Simulation summary

vdW-DF2 predicts that the Y3CuGa2Al3 (10-10) surface (P-62m) (thickness t = 17.9 Å) has a calculated VBM–CBM gap of 0.00 eV.
PBEsol predicts that Ca2YAu3 (C2/m) has a DOS within ~0.4 eV of E_F of 0.589 states/eV per atom.
r²SCAN gives the (100) surface of EuI2 (Pnma) (12.1 Å film) a surface energy γ of 0.10 J m⁻².
LDA predicts that Au incorporated on the Ag sublattice (site 4 of 5) in Ag5Al7 (Pm) (1 out of 10) has a DOS within ~0.4 eV of E_F of 0.321 states/eV per atom.
r²SCAN gives a two-dimensional crystal of HfTaS3Se (Pm) (2 monolayers) (remark: doubtful) a workfunction of 5.21 eV.
PBEsol predicts that SrRuCoO6 (P312) has a largest atomic spin magnetic moment of 0.614 Bohr magnetons.
PBEsol predicts that Se incorporated on the O sublattice in pyrite-type magnesium peroxide (1 out of 32) has a substitution energy of 3.12 eV.
r²SCAN gives the HgZn2O3 (010) surface (Fdd2) (thickness t = 5.1 Å) a surface energy γ of 0.64 J m⁻².
HSE12 predicts that the Zn2OS (110) surface (I-42d) (thickness t = 5.2 Å) has an ionisation energy of 6.96 eV.
HSE06 gives the Hf6In2N (10-10) surface (P-3m1) (thickness t = 10.8 Å) a workfunction of 4.13 eV.
HSEsol predicts that the Ca3Ni2Ga3 (010) surface (C2/m) (thickness t = 6.1 Å) (remark: doubtful: it includes the strain energy of another functional's geometry) has a surface energy γ of 1.27 J m⁻².
SevenNet-l3i5 (machine-learned potential) gives Au substituting for Ga in HfCuGaAl (Pmmm) (1 in 8) a substitution energy of 0.09 eV.
rev-vdW-DF2 gives a slab model of the (11-20) surface of YScAu2Ga2 (thickness ~9 Å, Hg replacing the outermost Au atoms) a DOS within ~0.2 eV of E_F of 0.741 states/eV per atom.
r²SCAN predicts that Er incorporated on the vanadium sublattice in gurimite (barium orthovanadate) (1 out of 8) has a cell spin magnetic moment of 5 Bohr magnetons and a largest atomic spin magnetic moment of 3.150 Bohr magnetons.
r²SCAN gives the CaYRh2 (110) surface (P4/mmm) (thickness t = 7.1 Å) a mean nearest-neighbor separation of 2.856 Å, a film thickness (nucleus to nucleus) of 5.103 Å and a shortest interatomic distance d_min of 2.731 Å.
r²SCAN gives the Cu2HfSe2Te (110) surface (C2/m) (thickness t = 7.7 Å) a surface energy γ of 0.52 J m⁻².
r²SCAN gives the Tl2HSBr (100) surface (P21/m) (thickness t = 12.0 Å) a surface energy γ of 0.11 J m⁻².
HSE06 gives the Cd4HgS4Se (010) surface (Imm2) (thickness t = 8.3 Å) an ionisation energy of 6.12 eV.
TM gives the Mg2InN (11-20) surface (R-3m) (thickness t = 6.4 Å) a calculated VBM–CBM gap of 0.00 eV.
v2-sregTM gives neutral interstitial Ta in YTaGe (I4/mmm) (supercell of 30 atoms) a DOS within ~0.4 eV of E_F of 0.695 states/eV per atom.
PBEsol gives BaSiTe3 (P-1) a mean atomic volume of 35.0 A^3/atom.
PET-OMat-S (machine-learned potential) predicts that B substituting for C (next to 2 Hf and 4 V) in Hf2VC3 (I4/mmm) (1 in 15) has a substitution energy of 0.26 eV.
r²SCAN gives the Ti4MoIr3 (100) surface (I4/mmm) (thickness t = 8.8 Å) a mean nearest-neighbor separation of 2.606 Å, a film thickness (nucleus to nucleus) of 6.687 Å and a shortest interatomic distance d_min of 2.528 Å.
MACE-MPA-0 (machine-learned potential) predicts that the Y3Pd (100) surface (Pnma) (thickness t = 7.0 Å) has a surface energy γ of 0.94 J m⁻².